First-principles data

[HSE06+D3] triclinic C10H12P2O4 in P-1, P = 0.5 GPa: theoretical direct band gap = 4.800 eV, orientationally averaged effective hole mass (harmonic average) = 2.144 m₀
[RS-DDH] monoclinic Bi2 Cd1 S4 in C2/m: theoretical direct band gap = 2.062 eV
[CAM-B3LYP+SOC] triclinic C6H6In2F2Se4 in P-1, P = 1 GPa: theoretical direct band gap = 6.662 eV
[sX-LDA] trigonal Hf1 Pt2 S2 Se4 in P3m1, ε_biax = -0.8% in the (0001) plane: theoretical direct band gap = 1.204 eV
[HSE06+D3] orthorhombic SiS2 in Ibam, -1.5% biaxial strain in the (010) plane: theoretical direct band gap = 4.498 eV, median energy of optical excitations = 8.856 eV, elastic strain energy = 2.630 meV atom⁻¹, ⟨σ∥⟩ (tension positive) = -1.037 GPa
[HSE06+D3(BJ)] C8H14O4 in P1, +1% biaxial strain in the (010) plane, other dimensions held: theoretical direct band gap = 6.913 eV, orientationally averaged effective hole mass (harmonic average) = 3.131 m₀
[LAK] tetragonal Bi4Ti3O12: theoretical direct band gap = 3.003 eV
[GW (G₀W₀@r²SCAN)] tetragonal O8 Ti1 Zr3 in I-42m, ε_biax = +1.6% in the (001) plane: theoretical direct band gap = 5.225 eV